HSE predicts that a complex of a Ti atom occupying an In lattice site and the O self-interstitial (Ti_In–O_i) in bixbyite In2O3 (Ia-3, cubic) (charge +2, spin 1/2, on the In site with 6 O at a mean 2.19 Å, about C1 symmetry, nucleus: In with 6 O at 2.10 to 2.31 Å, 4.52 Å from the atom with the most spin) (remark: the isotropic part lacks core polarization) has a smallest-magnitude principal component of the indium-115 hyperfine interaction of -11.2 MHz, an intermediate-magnitude principal value of the ¹¹⁵In hyperfine tensor of -11.2 MHz and a ¹¹⁵In hyperfine A-tensor eigenvalue with the largest absolute value of -11.6 MHz.